formula & symmetry & system & method & computed band gap E$_{g}$ [eV] & measured \\
\hline
MgHfGa$_{2}$ & P4/mmm, #123 & - & HSE06 & 0.00 & - \\
GaPS2Se2 & C2, #5 & on the lattice of InPS2Se2 & LDA & 1.52 & - \\
Sc$_{2}$GaAlN$_{4}$ & P3m1, #156 & - & PBEsol & 2.71 & - \\
beta-cristobalite SiO$_{2}$ & I-42d, #122 & +2% uniaxial deformation along [110] & r2SCAN & 6.44 & unstrained SiO2 (phase not stated): band gap 9.0 eV (300 K) \\
AsI$_6$InNa$_2$ & R3 & - & HSE06 & 1.54 & - \\
Hg$_{3}$Te$_{2}$I$_{2}$ & I2$_{1}$3, #199 & - & B3LYP & 2.77 & Hg3Te2I2 (C2/c): band gap 1.93 eV (direct) \\
TiNbGaAl & Pmmm, #47 & ε$_{biax}$ = +2% in the (100) plane & HSE06 & 0.00 & - \\
La$_{3}$AsP & C2/m, #12 & - & HSE06 & 0.00 & - \\
YAgSe$_{2}$ & C2/m, #12 & - & HSE06 & 2.65 & - \\
ZrC$_{2}$ & P6/mmm, #191 & - & BEEF-vdW & 0.00 & - \\
Cu$_{2}$Al$_{2}$Te$_{3}$S & C2, #5 & - & HSE06 & 2.10 & - \\
Ga$_{3}$PAs$_{2}$ & I-4m2, #119 & ε$_{biax}$ = -1.2% in the (001) plane & PBE0 & 2.50 & - \\